DFT results

Ta₃Nb₂Fe (Cmmm, No. 65), spin-restricted; r2SCAN+rVV10 (remark: doubtful: it includes the strain energy of another functional's geometry); energy relative to the ferromagnetic start: 156.9 meV per Fe atom
coesite (silica), (100) biaxial strain, ε = -1%; SevenNet-0 (machine-learned potential); energy relative to the unstrained cell: 1.525 meV/atom; mean in-plane stress, positive in tension: -2.021 GPa